Calculated properties

DFT-PBEsol gives antipolar orthorhombic (Pbca) ZrO₂ doped with 3.12 cat.% Be, charge-compensated by oxygen vacancies on 1.56% of the O sites (epitaxial constraint: polar phase (001), biaxial strain -2%, orientation of lowest energy for this phase, 1 SQS, Zr₃₁BeO₆₃) (remark: not checked against measurements) a calculated E_gap (counting any defect levels) of 3.69 eV.
DFT-r2SCAN predicts that a Zn atom (bonded to 4 O at 1.93 to 2.01 Å) in a-Ga-Zn-O (cation ratio Ga:Zn = 1:5) (defect-free quenched configuration #5) (remark: such values missed their lab check; a learned potential made the glass) has a ⁶⁷Zn quadrupole coupling C_Q (eQV_zz/h) of 19.2 MHz and an asymmetry parameter of the nuclear quadrupole interaction of 0.85.